YIn6 (space group P4/nbm), (101)-oriented surface, 7.7 Å thick film
functional: HSE06
average DOS within approximately ±0.2 eV of the Fermi level: 0.418 states/eV per atom